{"formula": "monoclinic HfO₂", "sg": "P2₁/c, No. 14", "case": "substitutional silicon impurity at the hafnium site neighboring interstitial nitrogen (Si_Hf–Nᵢ), charge +2, spin 1/2, about C1 symmetry, nucleus: N with 2 O at 1.30 to 1.32 Å and 1 Si at 1.78 Å, part of the defect and with the most spin", "xc": "DFT-HSE06", "PAW-sphere p spin population of the atom [electrons]": 0.433}
{"formula": "β-Ga2O3", "sg": "C2/m", "case": "Fe on Ga's site next to Ge on Ga's site, charge 0, spin 2, on the Ga site with 4 O at a mean 1.84 Å and the Ga site with 6 O at a mean 2.00 Å, about C1 symmetry, nucleus: O with 2 Ga at 1.79 to 1.90 Å and 1 Fe at 2.06 Å, 2.06 Å from the atom with the most spin", "xc": "DFT-HSE06", "PAW-sphere p spin population of the atom [electrons]": 0.031}
{"formula": "anatase TiO₂", "sg": "I4₁/amd, No. 141", "case": "substitutional cobalt impurity at the titanium site (Co_Ti), charge -1, spin 2, about Cs symmetry, nucleus: O with 2 Ti at 1.92 to 1.93 Å and 1 Co at 1.96 Å, 1.96 Å from the atom with the most spin", "xc": "DFT-HSE06", "PAW-sphere p spin population of the atom [electrons]": 0.141}
{"formula": "HfZrO4", "sg": "Pc", "case": "C on O's site next to La on Zr's site, polar orthorhombic phase, Hf and Zr in alternate (001) planes, charge 0, spin 1/2, on the O site with 1 Hf and 2 Zr at a mean 2.11 Å, about C1 symmetry, nucleus: O with 2 Zr at 2.00 to 2.20 Å and 1 Hf at 2.10 Å, 2.85 Å from the atom with the most spin", "xc": "DFT-HSE06", "PAW-sphere p spin population of the atom [electrons]": 0.015}
{"formula": "antiferrodistortive SrTiO₃", "case": "substitutional iridium impurity at the titanium site (Ir_Ti), charge +1, spin 1, about C1 symmetry, nucleus: O with 1 Ir at 1.88 Å, 1 Ti at 2.13 Å and 2 Sr at 2.68 to 2.69 Å, 1.88 Å from the atom with the most spin", "xc": "DFT-HSE06", "remark": "some of the distortion may be the host's own", "PAW-sphere p spin population of the atom [electrons]": 0.213}
{"formula": "wurtzite AlN", "sg": "P6₃mc, No. 186", "case": "substitutional magnesium impurity at the aluminum site neighboring a substitutional zirconium impurity at the aluminum site (Mg_Al–Zr_Al), charge +1, spin 1/2, about Cs symmetry, nucleus: N with 4 Al at 1.89 Å, 2.89 Å from the atom with the most spin, mean of 2 alike", "xc": "DFT-HSE06", "PAW-sphere p spin population of the atom [electrons]": 0.045}
{"formula": "HfSiO₄", "sg": "I4₁/amd, No. 141", "case": "substitutional boron impurity at the silicon site neighboring a substitutional titanium impurity at the hafnium site (B_Si–Ti_Hf), charge 0, spin 1/2, about Cs symmetry, nucleus: O with 1 Ti at 2.03 Å, 1 B at 2.27 Å and 1 Hf at 2.31 Å, with the most spin", "xc": "DFT-HSE06", "remark": "a lower, rearranged state exists", "PAW-sphere p spin population of the atom [electrons]": 0.736}
{"formula": "bixbyite In2O3", "sg": "Ia-3", "case": "N on O's site next to Sn on In's site, charge +1, spin 1/2, on the In site with 6 O at a mean 2.18 Å, about C1 symmetry, nucleus: O with 1 Sn at 2.11 Å and 3 In at 2.21 to 2.29 Å, 2.82 Å from the atom with the most spin", "xc": "DFT-HSE06", "PAW-sphere p spin population of the atom [electrons]": 0.036}
{"formula": "α-Al₂O₃", "case": "substitutional zinc impurity at the aluminum site neighboring a substitutional zinc impurity at the aluminum site (Zn_Al–Zn_Al), charge -1, spin 1/2, about C1 symmetry, nucleus: O with 3 Al at 1.82 to 1.93 Å and 1 Zn at 1.92 Å, 3.91 Å from the atom with the most spin", "xc": "DFT-HSE06", "remark": "HSE06, which gave the structure, may spread the hole too far", "PAW-sphere p spin population of the atom [electrons]": 0.039}
{"formula": "cubic Y2O3", "sg": "Ia-3", "case": "Al on Y's site next to interstitial O, charge +1, spin 1/2, on the Y site with 6 O at a mean 2.28 Å, about C1 symmetry, nucleus: O with 3 Y at 2.25 to 2.34 Å and 1 O at 2.52 Å, with the most spin", "xc": "DFT-HSE06", "remark": "this charge is never the stable one", "PAW-sphere p spin population of the atom [electrons]": 0.635}
{"formula": "A-La₂O₃", "case": "substitutional bismuth impurity at the lanthanum site (Bi_La), charge +1, spin 1/2, about C3v symmetry, nucleus: O with 1 Bi at 2.14 Å and 3 La at 2.48 to 2.61 Å, with the most spin, mean of 3 alike", "xc": "DFT-HSE06", "remark": "this charge is never the stable one", "PAW-sphere p spin population of the atom [electrons]": 0.168}
{"formula": "wurtzite GaN", "sg": "P6₃mc, No. 186", "case": "substitutional manganese impurity at the gallium site neighboring interstitial nitrogen (Mn_Ga–Nᵢ), charge 0, spin 5/2, about C1 symmetry, nucleus: N with 1 N at 1.30 Å, 1 Ga at 1.85 Å and 1 Mn at 1.89 Å, part of the defect, 1.89 Å from the atom with the most spin", "xc": "DFT-HSE06", "remark": "a state with opposed spins is lower; not HSE06's ground state", "PAW-sphere p spin population of the atom [electrons]": 0.333}